Calculated properties

r²SCAN run on tetragonal NaGaTe2 (space group I4/mcm), neutral vacancy on the Na sublattice (V_Na) finished: energy of a vacancy of the least electronegative element = 2.15 eV, change of the net moment by a vacancy = 0.00 μB
r²SCAN run on monoclinic Ti8C2N (space group C2/m), neutral vacancy on the Ti sublattice (V_Ti) finished: energy of a vacancy of the least electronegative element = 3.35 eV, change of the net moment by a vacancy = 0.00 μB